DFT results

Formula, Symmetry, Case, Functional, Remark, Result
titanium tantalum niobium nitride (TiTaNb₄N₆), P-6m2, -, GAM, -, electronic DOS in a window of about ±0.4 eV centered on the Fermi energy 0.297 states/eV per atom
BaZrSb2O8, P-3m1, on the lattice of BaZrP2O8, PBEsol0, without LO-TO splitting, maximum zone-center phonon frequency (no LO-TO splitting) 1131 cm^-1